r²SCAN gives Ba3LaCuAs4 (P2/c) an enthalpy of formation of -1.24 eV per atom.
the RPA on formation and cohesion (on r²SCAN's orbitals) predicts that B$_4$AsP$_3$ (P-43m) has a RPA formation energy of -0.41 eV per atom and an E$_{coh}$ (RPA) of 4.81 eV per atom.
r²SCAN predicts that ScGaSiO5 (P-1) has an atomic volume of 10.9 A^3/atom.
r²SCAN predicts that the (11-28) facet of Y$_2$PdAs$_2$ (P6$_3$/mmc) has a vacuum work function of 3.59 eV.